Computed values

crystal  symmetry  system  theory  result
Au  Fm-3m, no. 225  gold interstitial at the 60-degree dislocation with a 1/2⟨110⟩ Burgers vector, slip vector 1/2⟨110⟩ on (111), line sense along ⟨110⟩, one defect per 8.7 Å of dislocation length  PBEsol  distance of its best site from the core's centre 3.5 Å; excess Voronoi volume of its best site in the clean core 1.7 %
GaAs  F-43m  Ga vacancy at the As core of the Frank partial of vacancy type, Burgers vector 1/3⟨111⟩, line along ⟨110⟩, fault plane (111), lowest core structure found, one defect per 16.0 Å of line  r2SCAN  distance of its best site from the core's centre (charge -1) 4.5 Å; excess Voronoi volume of its best site in the clean core (charge -1) -2.4 %